Calculated properties

Tantalum-site niobium (site 1 of 2) in ordered TaW0.5Mo0.5Si4 (Cmm2, no. 35) (25% Nb) was studied in r²SCAN, where its lattice constant a equals 4.593 Å, its lattice constant b equals 7.967 Å, its lattice constant c equals 9.160 Å, its mean distance from the doped site to its 10 nearest neighbours equals 2.655 Å and its change in volume per atom equals 0.062 %.